Computed values

At the HSE06 on r2SCAN geometries level, a Ga atom (bonded to 4 O at 1.80 to 1.93 Å) in reduced-density amorphous InGaZnO₄ (ρ = 5.53 g cm⁻³) (quenched sample no. 4, free of defects) (remark: such values missed their lab check; a learned potential made the glass) shows a ⁷¹Ga quadrupolar coupling constant C_Q of 18.4 MHz.